When orthorhombic FePt₂Pd (Pmmm) is calculated with EAM (force field), the mean atomic volume is 13.8 Å³/atom.
When orthorhombic ordered Cd₀.₂Zn₀.₈S₀.₂Se₀.₈ (Imm2) is calculated with PBEsol+D3, the mean atomic volume is 22.6 Å³/atom.
When HfZrCN (P4/mmm) (at 1.5 GPa) is calculated with PBEsol, the mean atomic volume is 12.0 Å³/atom.
When monoclinic ordered W₀.₂₅Mo₀.₇₅S₀.₅Se₁.₅ (Cm) (-1.5% isotropic strain within the (100) plane) is calculated with PBE+D3(BJ), the mean atomic volume is 18.7 Å³/atom.
We ran SCAN on cubic PtMg₂ (Fm3̄m) and found that its mean atomic volume is 19.6 Å³/atom.
We ran r2SCAN+rVV10 on Ga5AlAs6 (R3) and found that its mean atomic volume is 22.5 Å³/atom.
We ran PET-OMat-S (machine-learned potential) on cubic Zn₄VN₄ (P4̄3m) (pressurized to 5 GPa) and found that its mean atomic volume is 11.6 Å³/atom.
We ran r2SCAN+rVV10 on hexagonal NbW₂MoTe₈ (P6̄m2) and found that its mean atomic volume is 26.1 Å³/atom.